{"compound": "La₂YB₁₀O₁₉", "space_group": "C2, no. 5", "method": "DFT (r2SCAN)", "mass density [g/cm³]": 3.88}
{"compound": "FeIn2S4", "space_group": "I-42m", "method": "r2SCAN+rVV10", "valence-band separation Ev1 − Ev2 within the VBM spin channel [eV]": 0.86}
{"compound": "Cs₃Na₃CdBr₈", "space_group": "R-3m, no. 166", "method": "r2SCAN+rVV10", "E_hull [meV per atom]": 63, "cohesive energy [eV per atom]": 2.97, "mass density [g/cm³]": 3.80}
{"compound": "YMg₁₁In", "space_group": "C2/m, no. 12", "method": "DFT (r2SCAN)", "orbital-resolved DOS at EF for Y 4d (eV⁻¹ per Y atom)": 1.08, "orbital-resolved DOS at EF for In 5s (eV⁻¹ per In atom)": 0.050, "orbital-resolved DOS at EF for In 5p (eV⁻¹ per In atom)": 0.34}